DFT results

Formula, Space group, Functional, Result
CrBeF6, R-3, "harmonic phonons (r2SCAN+U, with PBE+U's Born charges)", "lowest optical phonon at Γ (negative if imaginary) by r2SCAN+U 147 cm⁻¹; highest phonon at Γ without the LO shift by r2SCAN+U 674 cm⁻¹; lowest phonon among the waves that double the cell (negative if imaginary) by r2SCAN+U -160 cm⁻¹; most imaginary phonon (negative, or 0 if there is none) by r2SCAN+U -160 cm⁻¹; top of the phonon spectrum by r2SCAN+U 742 cm⁻¹"
Li2CuCoO4, P2/m, "harmonic phonons (r2SCAN+U, with PBEsol+U's Born charges)", "lowest optical phonon at Γ (negative if imaginary) by r2SCAN+U 222 cm⁻¹; highest phonon at Γ without the LO shift by r2SCAN+U 586 cm⁻¹; lowest phonon among the waves that double the cell (negative if imaginary) by r2SCAN+U 84 cm⁻¹; most imaginary phonon (negative, or 0 if there is none) by r2SCAN+U 0 cm⁻¹; top of the phonon spectrum by r2SCAN+U 635 cm⁻¹; mean phonon frequency by r2SCAN+U 396 cm⁻¹"
Li2CuUO4, I4/mmm, "harmonic phonons (r2SCAN+U, with PBE+U's Born charges)", "lowest optical phonon at Γ (negative if imaginary) by r2SCAN+U 80 cm⁻¹; highest phonon at Γ without the LO shift by r2SCAN+U 557 cm⁻¹; lowest phonon among the waves that double the cell (negative if imaginary) by r2SCAN+U -123 cm⁻¹; most imaginary phonon (negative, or 0 if there is none) by r2SCAN+U -123 cm⁻¹; top of the phonon spectrum by r2SCAN+U 702 cm⁻¹"
VLi2O3, C2/m, "harmonic phonons (r2SCAN+U, with PBEsol+U's Born charges)", "lowest optical phonon at Γ (negative if imaginary) by r2SCAN+U 137 cm⁻¹; highest phonon at Γ without the LO shift by r2SCAN+U 838 cm⁻¹; lowest phonon among the waves that double the cell (negative if imaginary) by r2SCAN+U 77 cm⁻¹; most imaginary phonon (negative, or 0 if there is none) by r2SCAN+U 0 cm⁻¹; top of the phonon spectrum by r2SCAN+U 907 cm⁻¹; mean phonon frequency by r2SCAN+U 398 cm⁻¹"